Compound & Space group & Method & Result \\
\hline
MoPd9Cu2 & P4/mmm & r²SCAN & volume-normalized absorption cross section of a small nanosphere in water (400–700 nm) 12 μm²/μm³; volume-normalized absorption cross section of a small nanosphere in water (700–1350 nm) 3.0 μm²/μm³ \\
Na3Li2I3Br2 & I4/mmm & HSE06 & calculated min. direct gap 4.73 eV; calculated band-gap energy (incl. SOC) 4.37 eV; calculated lowest direct bandgap including spin-orbit interaction 4.37 eV \\